crystal & space group & case & functional & result \\
\hline
GaIr2Sc & Fm-3m & - & HSE06 & density of states within about 0.2 eV of the Fermi energy 0.068 states/eV per atom \\
Al3Cu2Ti & Pm & - & r2SCAN+SOC & density of states within about 0.2 eV of the Fermi energy 0.355 states/eV per atom \\
Au8CrZr & P4/m & using the ZrTiAu8 cell parameters & LDA & density of states within about 0.2 eV of the Fermi energy 0.424 states/eV per atom; largest local spin magnetic moment μ_spin 3.376 Bohr magnetons \\
BaInPtZn & R3m & - & sX-LDA & density of states within about 0.2 eV of the Fermi energy 0.491 states/eV per atom; mean Fermi speed 5.120 10⁵ m/s \\
ZrPtSe2Te2 & P3m1 & - & r2SCAN & density of states within about 0.2 eV of the Fermi energy 0.161 states/eV per atom \\
HfNbRuZn & I4/mmm & +2.25% [001]/[110] shear strain & BEEF-vdW & density of states within about 0.2 eV of the Fermi energy 0.808 states/eV per atom; total energy per atom referenced to zero strain 1.513 meV per atom; shear stress σs 1.319 GPa \\
Ba2RuRhGe2 & P-4m2 & - & revTPSS & density of states within about 0.2 eV of the Fermi energy 0.598 states/eV per atom \\
AlB3P2Sb2 & Cmm2 & - & WC & density of states within about 0.2 eV of the Fermi energy 0.034 states/eV per atom \\